Simulation summary

We ran LDA on calcium gallate (P2₁/m) (remark: doubtful) and found that its hole eff. mass (directional harmonic avg.) is 1.478 m0. We ran PBEsol on BaMgO₂ (P4/nmm) (remark: doubtful) and found that its hole eff. mass (directional harmonic avg.) is 1.476 m0. When GaBNP (P3m1) is calculated with PBEsol, the hole eff. mass (directional harmonic avg.) is 0.392 m0. We ran r²SCAN+SOC on NaGaSSe (I2₁2₁2₁) and found that its hole eff. mass (directional harmonic avg.) is 0.591 m0.